| Crystal | Theory | Ideal work of separation [J m-2] | Shortest interfacial contact distance [Å] | ΔΦ (Co relative to W) [eV] |
|---|---|---|---|---|
| hexagonal Co(0001)/body-centered cubic W(110), lattice match 2 | r2SCAN+rVV10 | 5.47 | 2.54 | 0.0602 |